First-principles data

Task: estimate the r²SCAN+rVV10 result for polar orthorhombic (Pca21) ZrO2 with Ba on 6.25% of the cation sites and compensating vacancies on 3.12% of the O sites (zero pressure, one Zr30Ba2O62 SQS) (remark: not checked against measurements).
Answer: mean optical permittivity 4.98

Q: What does r²SCAN+rVV10 with HSE06 band edges give for F at the Se position (F_Se) in ordered GeSe0.75S0.25 in P-1 (ordered alloy phase, Wyckoff 2i, CN = 3 (Ge), d_avg = 2.57 Å, growth giving the lowest defect E_f, element-referenced chemical potentials F: -3.34 eV, Se: -0.48 eV) (remark: not checked against measurements)?
A: The formation energy with Fermi level at valence band top (charge +1) is 0.62 eV, the formation energy with Fermi level at valence band top (charge 0) is 1.62 eV, the formation energy with Fermi level at valence band top (charge -1) is 2.29 eV and the formation energy with Fermi level in mid gap is 1.34 eV.